Computed values

| Compound | Case | Functional | Average nearest-neighbor distance ⟨d_NN⟩ [Å] | Height difference Δz between the highest and lowest atoms [Å] | Unit cell dimension a [Å] | Average nearest-neighbor distance at the 13-coordinate Br site [Å] |
|---|---|---|---|---|---|---|
| americium oxybromide | two-dimensional crystal | GGA-PBEsol | 2.577 | 5.645 | 3.860 | 3.525 |